formula & symmetry & case & functional & remark & result \\
\hline
AcNaO$_6$Ti$_2$ & Fm$\bar{3}$m & - & r2SCAN meta-GGA & - & bulk modulus B 196 GPa \\
RbFe3O6 & P63/m & - & r²SCAN+U & the magnetic order is undecided & maximum local magnetic moment 3.93 μB; magnetic polarization J 0.23 T; energy of the lowest non-ferromagnetic order relative to the ferromagnetic state -27 meV per magnetic atom \\
CeGaNi & P$\bar{6}$2m & - & r2SCAN meta-GGA & - & volume 17.9 Å^3/atom \\
TiN2 & I4/mcm & - & r2SCAN meta-GGA & - & volume 8.2 Å^3/atom \\
AgF$_6$Pb & P$\bar{1}$ & - & r²SCAN+rVV10 & - & maximum local magnetic moment 0.59 μB; magnetic polarization J 0.00 T; energy of the lowest non-ferromagnetic order relative to the ferromagnetic state -3 meV per magnetic atom \\
Co$_2$Fe$_2$Ir$_3$Rh & P4/mmm & - & r2SCAN meta-GGA & - & net magnetization 1.92 μB per atom \\
Gd$_2$Pt$_5$S$_8$ & P$\bar{4}$m2 & - & r2SCAN meta-GGA & - & formation energy -1.09 eV per atom \\
η-MgZn$_2$ & - & - & GGA-PBE & - & net magnetization 0.00 μB per atom \\
MgMnO$_6$Tc$_2$ & R3 & - & r²SCAN+U & the magnetic order is undecided & net magnetization 0.00 μB per atom \\
Y2Se2S & P21/m & - & HSE06 hybrid DFT & - & net magnetization 0.00 μB per atom \\
Br$_6$LuRb$_3$ & R3 & - & r²SCAN0 & - & net magnetization 0.00 μB per atom \\
ISSc & Pmmn & - & r²SCAN+D3 & - & net magnetization 0.00 μB per atom \\
NaCl-type HgPo & - & - & r²SCAN+rVV10 & - & net magnetization 0.00 μB per atom \\
Mn$_3$Rb$_2$Se$_4$ & Cm & - & r2SCAN meta-GGA & - & maximum local magnetic moment 4.16 μB; magnetic polarization J 0.00 T; energy of the lowest non-ferromagnetic order relative to the ferromagnetic state -231 meV per magnetic atom \\
Ga$_2$P$_4$Sr$_3$ & C2/c & - & DD-RSH-CAM with spin-orbit coupling & - & offset of the lowest direct gap above the band gap calculated with DD-RSH-CAM 0.08 eV \\
As$_2$Mn$_2$Y & P$\bar{3}$m1 & transition: Néel & PBE linear response, mean field & - & Néel temperature in the mean-field approximation (linear response) 735 K \\